DFT results

HSE run on InTe in Fm-3m, #225, Zr_{In}, 1/16 substitution finished: electronic DOS in a window of about ±0.4 eV centered on the Fermi energy = 0.375 states/eV per atom
optPBE-vdW run on RuNi3InSi7 in Cmc21, #36, large pair separation (remark: doubtful: it includes the strain energy of another functional's geometry) finished: binding energy Eb of the defect pair (negative for attraction) = -0.251 eV